Simulation summary

According to HSE06-D3(BJ)//r2SCAN+rVV10, the etch step (*O)SiF3 + MeOH(g) → *OH + SiF3(OCH3)(g) (MeOH breaking the last Si-O back bond; once the site has reacted with 1 HF) on (0001) face of alpha-quartz SiO2 bearing 9.7 geminal silanols per square nanometer (periodic slab with a lateral area of 1.44 nm²) (remark: not checked against measurements; a better way to the gas may need less) has a desorption energy of the gaseous product of 0.32 eV.

At the HSE06-D3(BJ)//r2SCAN+rVV10 level, the etch step (*Si)SiF3 + HCl(g) → *SiH + SiClF3(g) (HCl breaking the last Si-Si back bond; once the site has reacted with 2 HF) on Si(100)-(2×1), with one H on each dimer atom (1.18 nm² cell) (remark: not checked against measurements; a better way to the gas may need less; other bonds change too; the product probably lies well above its usual form) shows a desorption energy of the gaseous product of 0.40 eV.